{"formula": "SiO2 on Si(110) (model 2)", "case": "O atom (bonded to 2 Si at 1.62 to 1.63 Å with an angle of 154°; 0.8 Å into the Si from the interface) in a stack", "xc": "r2SCAN ΔSCF on HSE06 geometries", "remark": "atoms' shifts narrowly missed their lab check; one small model of the interface; includes this model's interface dipole", "core-level O 1s binding-energy shift (relative to the mean line inside the amorphous SiO2) [eV]": -1.13}
{"formula": "bare β-Si3N4 (0001) surface", "case": "surface Si atom (bonded to 3 N, and to Cl of the adsorbate; 0.4 Å below the adsorbate-free surface's top heavy atom; one of 3 alike) beside intact adsorbed BCl3, adsorbate coverage of 0.67 per nm²", "xc": "r2SCAN ΔSCF on r2SCAN+rVV10 geometries", "remark": "its lab check passed, but had no case like this; the surface is metastable, as it has a lower form; at best metastable, as a reacted form is lower", "core-level Si 2p3/2 binding energy (from the vacuum level of the adsorbate-free surface, calibrated to one measured line) [eV]": 107.54, "core-level Si 2p3/2 binding-energy shift (relative to the substrate's own line) [eV]": 0.73, "initial-state part of the Si 2p3/2 shift (relative to the substrate's own line) [eV]": 0.83, "final-state (screening) part of the Si 2p3/2 shift (relative to the substrate's own line) [eV]": -0.10}
{"formula": "complex formation equilibrium [Au(H2O)4]³⁺ + C2O4²⁻ ⇄ [Au(C2O4)(H2O)2]⁺ + 2 H2O in aqueous medium", "case": "ligand, in any protonation state: oxalate", "xc": "PBE0-D3(BJ)/SMD//B3LYP-D4 with no outer waters", "remark": "the same calculation in ωB97M-V/SMD missed its lab check; the method's mean absolute error on like measurements is 8.8 log units", "log10 of the binding constant at 25 °C": 41.9}
{"formula": "SiF3I adsorbed on Si-terminated C54-TiSi2(111)", "xc": "detailed balance with unit sticking on r2SCAN+rVV10//rev-vdW-DF2", "remark": "the same calculation in rev-vdW-DF2 missed its lab check on binding energies", "log10 of the desorption rate constant in s⁻¹ (200 °C)": 13.1, "log10 of the desorption rate constant in s⁻¹ (300 °C)": 13.6, "log10 of the desorption rate constant in s⁻¹ (400 °C)": 13.8}
{"formula": "decomposition of adsorbed COOH to adsorbed CO and adsorbed OH on the Ru(10-11) surface", "xc": "RPBE//rev-vdW-DF2", "activation barrier from the adsorbed reactant [eV]": 0.36}
{"formula": "Au2InGa2", "sg": "P63/mmc", "xc": "r2SCAN", "remark": "not checked against measurements", "share of the projected density of states at the Fermi level (Au s orbitals) [%]": 3, "share of the projected density of states at the Fermi level (Au p orbitals) [%]": 5, "share of the projected density of states at the Fermi level (Au d orbitals) [%]": 11, "share of the projected density of states at the Fermi level (In s orbitals) [%]": 5, "share of the projected density of states at the Fermi level (In p orbitals) [%]": 21, "share of the projected density of states at the Fermi level (Ga s orbitals) [%]": 10}
{"formula": "the aqueous conversion of [In(SO3)(H2O)5]⁺ (pentagonal bipyramidal, singlet, ligand bound by 2 O) to [In(SO3)(H2O)4]⁺ (octahedral, singlet, ligand bound by 2 O)", "case": "balanced by liquid water; ligand, in any protonation state: sulfite", "xc": "r2SCAN-D4/SMD//B3LYP-D4 with no outer waters", "remark": "not checked against measurements", "standard Gibbs energy change at 25 °C [kJ/mol]": 5.0}
{"formula": "CH2CC(ads) on RhAl(110) with Al/Rh termination", "xc": "rev-vdW-DF2", "remark": "this method missed its lab check", "formation energy (against CH4(g) and H2(g)) [eV]": 4.42}
{"formula": "CHF3 adsorbed on silicon (100)-(2×1) terminated with one H per dimer atom", "case": "molecular adsorbate, areal density 0.85 nm⁻²", "xc": "r2SCAN+rVV10", "net Bader charge on the adsorbate [e]": -0.04, "vacuum level shift on adsorption [eV]": 0.00}
{"formula": "AlB2-type VB2", "sg": "P6/mmm", "xc": "RPBE + Boltzmann transport", "remark": "the same calculation in r2SCAN missed its lab check", "phonon-limited resistivity at 673 K (along a) [μΩ cm]": 27.4, "phonon-limited resistivity at 673 K (along c) [μΩ cm]": 20.7, "phonon-limited resistivity at 673 K (averaged over directions) [μΩ cm]": 24.8}
{"formula": "bare NiAl(110)", "case": "Cl atom (bonded to 2 Al and Ni of the surface) of reacted SOCl2 (split into OS (on Al and Ni) and 2 × Cl (on Al and Ni)), coverage 1.08 per nm²", "xc": "PBEsol ΔSCF on r2SCAN+rVV10 geometries", "remark": "its lab check passed, but had no case like this; other products may be lower", "core-level Cl 2p3/2 binding energy (from the Fermi level, calibrated to one measured line) [eV]": 198.83}
{"formula": "Mn single atom + V_S(top) + V_S(bottom), nearest pair, in free-standing 1T-SnS2 monolayer", "case": "adsorbed state, 46-atom supercell of the sheet", "xc": "r2SCAN+rVV10", "highest filled level relative to the vacuum (on the atom's side) [eV]": -6.12, "lowest empty level relative to the vacuum (on the atom's side) [eV]": -5.10}
{"formula": "dissociation of aqueous [Sb(C2O4)(OH)(H2O)] into H⁺ and [Sb(C2O4)(OH)2]⁻", "case": "ligand, in any protonation state: oxalate", "xc": "PBE0-D3(BJ)/SMD//B3LYP-D4 with no outer waters and a literature proton hydration energy", "remark": "the same calculation in ωB97M-V/SMD missed its lab check; the method's mean absolute error on like measurements is 4.1 log units", "pKa at 25 °C": 3.4}
{"formula": "amorphous oxide with a metal composition of In:Ga:Zn = 10:1:1", "case": "In atom (with a share of the trapped electrons; neighbours O at 2.11, 2.15, 2.16 and 2.16 Å; nearest metal In at 3.05 Å; 1.97 Å from the defect) at an O vacancy (charge 0; the missing O was bonded to 4 In; nearest metals In at 2.0 Å, In at 2.0 Å, In at 2.5 Å, In at 3.0 Å and Zn at 3.4 Å)", "xc": "r2SCAN", "remark": "not checked against measurements; a learned potential made the glass; it may ionize in a larger cell; with the core hole its sign may differ", "initial-state In 1s binding-energy shift (relative to its element's mean in the defect-free film) [eV]": 0.17, "initial-state In 1s binding-energy shift (relative to the same atom without the defect) [eV]": 0.37}
{"formula": "lone Ca atom on a substrate-free pristine InSe single layer", "case": "adsorbed state, 64-atom supercell of the sheet", "xc": "HSE06+rVV10 on r2SCAN+rVV10 geometries", "remark": "the spin state depends on the k-mesh", "highest filled level relative to the vacuum (on the atom's side) [eV]": -3.65, "lowest empty level relative to the vacuum (on the atom's side) [eV]": -3.06}
{"formula": "titanium iridium germanide TiIrGe", "sg": "Pnma", "case": "crystal structure from r2SCAN, cell edges b, a, c in order of increasing length", "xc": "LAK + Boltzmann transport with a constant relaxation time", "remark": "the same calculation in r2SCAN missed its lab check on Hall coefficients for a constant mean free path", "ordinary weak-field Hall coefficient at 295 K (negative if electron-like) (field along a) [×10⁻¹⁰ m³/C]": -1.16, "ordinary weak-field Hall coefficient at 295 K (negative if electron-like) (field along b) [×10⁻¹⁰ m³/C]": 1.12, "ordinary weak-field Hall coefficient at 295 K (negative if electron-like) (field along c) [×10⁻¹⁰ m³/C]": -0.881, "ordinary weak-field Hall coefficient at 295 K (negative if electron-like) (averaged over directions) [×10⁻¹⁰ m³/C]": -0.306}